Calculated properties

| Formula | System | Functional | Remark | Result |
|---|---|---|---|---|
| hydroxylated α-cristobalite SiO<sub>2</sub>(101) (single silanols, 4.9 OH/nm²) | band of the Hf-S stretch of SH bonded to Hf (mixed with the torsion of SH bonded to Hf; one mode per cell) at the reacting site after the step O-HfBr3* + H2S → O-HfBr2(SH)* + HBr (earlier: HfBr4 binds at O-H and loses Br as HBr), in-plane cell area of 1.6 nm² | GGA-PBEsol | not checked against measurements; the product may have lower forms; less sure, as it couples to atoms that were held; rough, from few k-points | absolute IR intensity A per cell (E ∥ surface, both directions summed) 37 km/mol |
| hydroxyl-terminated α-Al<sub>2</sub>O<sub>3</sub>(0001) (15.3 μ-OH/nm²) | band of the rock of CH2 bonded to two C (the lower in wavenumber of 2 such; one mode per cell) at the reacting site after the step Ru(chd)(CO)3 → Ru(chd)(CO)2* + CO (chd = 1,3-cyclohexadiene), in-plane cell area of 1.4 nm² | r2SCAN+rVV10 | not checked against measurements; the product may have lower forms | integrated IR absorption intensity per cell, polarised along the surface normal 0.4 km/mol |